First-principles data

Compound  Space group  expt.  Theory  Remark  Heat of formation [eV/atom]
chalcopyrite BeGeP₂  -  -  HSE06 hybrid DFT  -  -0.35
Cd4 Hg2 S1 Se4 Te1  Cm, #8  -  PET-OMAD-S (machine-learned potential)  -  -0.41
Al2 As4 B1 In1  Amm2, #38  -  BEEF-vdW  -  -0.08
Mg1 N2 Sr1 Zn1  I4mm, #107  -  DFT-LDA  -  -0.58
Pb5 Se4 Te1  I4/mmm, #139  -  DFT-LDA  doubtful: it includes the strain energy of another functional's geometry  -0.47
Ca3 Fe2 O5  Immm, #71  -  r2SCAN meta-GGA  -  -2.44
Li2 S1 Se3 Tl2  C2, #5  -  r2SCAN meta-GGA  -  -0.75
Cu1 La2 Sr1  P4mm, #99  -  PBEsol+D3(BJ)  -  0.06
Cl2 Hg1 O2 Pb2  C2/m, #12  -  r2SCAN meta-GGA  -  -1.17
Cd1 Co1 S2  P-4m2, #115  -  rev-vdW-DF2  not the ground state; doubtful: it relaxed to a cell whose proportions differ from the given one's by over 8%  -0.09
Mn3Si  Pm-3n  Mn3Si (cubic, Fm-3m): formation enthalpy = -110.5 kJ/mol (298 K)  HSE06 hybrid DFT  doubtful  0.07
Al2 As1 In2 Sb3  Pmm2, #25  -  DFT (PBEsol)  -  -0.13
Cu1 Mg3 Pd2  P4/mmm, #123  -  HSE06 hybrid DFT  -  -0.61
Al2 Ba4 Mg3 Zn1  Cm, #8  -  PET-OMat-S (machine-learned potential)  -  -0.10
Bi2 Ca3 In6 Sb1  C2/m, #12  -  SOGGA  -  -0.43
Hf1 Mo1 O6 W1  P1, #1  -  DFT-LDA  not the ground state; doubtful: it includes the strain energy of another functional's geometry  -2.26
KLiO  P4/nmm  -  DFT (PBEsol)  -  -1.45
Co2 Mg2 Y1  I4/mmm, #139  -  MS0  -  -0.01
Au1 Li3 Se2  R-3c, #167  -  r2SCAN meta-GGA  -  -1.06
Pb2HgSe2Te  P-3m1  -  r2SCAN meta-GGA  -  -0.40
Fr1 Se2 Y1  R-3m, #166  -  r²SCAN+D3(BJ)-ATM  -  -2.01
Mo1 Pt1 Ru1 W1  Pmmm, #47  -  OFR2  -  -0.18
Ge2 S1 Sb1 Sc1 Se4  Cm, #8  -  PET-OMat-S (machine-learned potential)  -  -0.62
Sc2Pd2Zn  Immm  -  MS-PBEl  doubtful: it includes the strain energy of another functional's geometry  -0.79